{"compound": "ordered GaP0.5Sb0.5", "space_group": "No. 156", "system": "+1% uniaxial strain along [1-100]", "method": "optB88-vdW", "density of states within about 0.2 eV of the Fermi level [states/eV per atom]": 0.042}